Calculations on CaMgTa₂O₆ (R3, No. 146) with r²SCAN yield a magnetic moment of 0.20 μB/atom.